Calculated properties

crystal; system; functional; remark; result
bare GaAs(111)A(2×2) slab; neutral Cd atom on Ga's site, A = 1.66 nm² per surface cell; r²SCAN+rVV10; this method missed its lab check; "segregation energy from the fifth atomic layer to the top atomic layer (negative if favourable) -0.55 eV; segregation energy from the fifth atomic layer to the third atomic layer (negative if favourable) -0.29 eV"
H-covered 4H-SiC(11-20); neutral N atom on Si's site, 1.07 nm² cell; r²SCAN+rVV10; "this method missed its lab check; includes a rearrangement of the surface; the dopant has lost some of that site's bonds"; "segregation energy from the fifth atomic layer to the top atomic layer (negative if favourable) -2.51 eV; segregation energy from the fifth atomic layer to the second atomic layer (negative if favourable) -0.72 eV; segregation energy from the fifth atomic layer to the third atomic layer (negative if favourable) -0.11 eV; segregation energy from the fifth atomic layer to the fourth atomic layer (negative if favourable) -0.06 eV"